At the r2SCAN on r2SCAN+rVV10 geometries level, a surface Ti atom (bonded to 5 O, and to Cl of the adsorbate; 0.8 Å below the adsorbate-free surface's top heavy atom) beside intact adsorbed HCl on bare TiO2 anatase (101) surface (coverage 0.86 per nm²) shows a ground-state Bader charge of Ti of 2.27 e and a Bader charge of Ti with the core hole (hole charge included) of 2.07 e.